Within HSE06, Ag7Cu (Cmmm) is found to have a DOS within ~0.4 eV of EF of 0.222 states/eV per atom.